Simulation summary

Q: What does r2SCAN meta-GGA give for V(OH)F in #9?
A: The maximum on-site magnetic moment is 2.22 μ_B, the saturation magnetization is 0.00 T and the energetic preference for ferromagnetism over the lowest-lying alternative ordering is -82 meV per magnetic atom.

Task: estimate the r2SCAN meta-GGA result for RbGdCl4 in P-1.
Answer: maximum on-site magnetic moment 6.95 μ_B, saturation magnetization 0.46 T and energetic preference for ferromagnetism over the lowest-lying alternative ordering 0.0 meV per magnetic atom